monoclinic hafnium oxide (P2_1/c), silicon–zirconium complex (SiHf–ZrHf), charge +1, spin 1/2, about C1 symmetry, nucleus: Hf with 7 O at 2.02 to 2.39 Å, 2.07 Å from the atom with the most spin / HSE06 (remark: the isotropic part lacks core polarization) / ¹⁷⁷Hf Fermi contact hyperfine interaction -22.9 MHz / ¹⁷⁷Hf anisotropic hyperfine parameter b (A∥ = a + 2b) -0.99 MHz